Calculated properties

With AM05, we obtain for ordered AgBr0.5Cl0.5 in Cmmm (remark: doubtful) a mean electronic dielectric constant ε∞ of 4.181 and a long-wavelength index of refraction (isotropic average) of 2.045.

With rigid-ion Morse (force field), we obtain for SrBa2O3 in Immm (remark: without LO-TO splitting) a highest-frequency Γ mode without LO–TO splitting of 372 cm⁻¹.

Calculations on Pt2Na4S2TeSe in Cm with PET-OMAD-S (machine-learned potential) (remark: without LO-TO splitting) yield a highest-frequency Γ mode without LO–TO splitting of 317 cm⁻¹.

Experimentally, unstrained CdS (phase not stated) has a refractive index of 2.5 (average). Experimentally, unstrained CdS (wurtzite, P63mc) has an electronic permittivity of 5.32 (298 K). Calculations on cadmium sulfide in P4_2/mnm (ε_[110] = -3.6%, uniaxial) with PBEsol (remark: doubtful) yield a mean electronic dielectric constant ε∞ of 5.984 and a long-wavelength index of refraction (isotropic average) of 2.446.

Calculations on GaZn3Ca in I4mm with r2SCAN+SOC (remark: doubtful: it includes the strain energy of another functional's geometry) yield a heat of formation of -0.33 eV per atom.

With PBEsol, we obtain for ScSeH in P-6m2 a volume per atom of 13.4 A^3/atom.

With r2SCAN, we obtain for ZnMg3SeTe3 in R3m a softest optical mode frequency at q = 0 (negative if unstable) of 30.76 cm⁻¹.

With HSE06, we obtain for SnGe4 in R3m (at 3 GPa) a volume per atom of 24.2 A^3/atom.

With r2SCAN, we obtain for Ru2Ca3Sr5N8 in P1 a highest Γ-point phonon frequency of the simulation cell of 707.2 cm⁻¹.

With HSE06, we obtain for Y4SrBa2O9 in R3 a computed energy gap of 5.07 eV.

Calculations on Mg2TiO4 in Pbam with PET-MAD-S 1.6 (machine-learned potential) yield a volume per atom of 10.2 A^3/atom.

Calculations on Al6PAs5 in P3m1 (cell parameters taken from Ga6PAs5) with HSE06 yield a computed energy gap of 2.35 eV.